DFT results

With r2SCAN meta-GGA, we obtain for a neutral O vacancy in Ti2SnO6 (P42/mnm) a change of the net moment by a vacancy of 0.00 μB.
Calculations on a neutral Te vacancy in Ag2CdSnTe2Se2 (Fmm2) with r2SCAN+rVV10 yield a change of the net moment by a vacancy of 0.00 μB.
With r2SCAN meta-GGA, we obtain for a neutral Zn vacancy in CdZn2S3 (Cc) a change of the net moment by a vacancy of 0.00 μB.
With r2SCAN meta-GGA, we obtain for a neutral Cu vacancy in Cu4P3Se4 (P-1) a change of the net moment by a vacancy of 0.00 μB.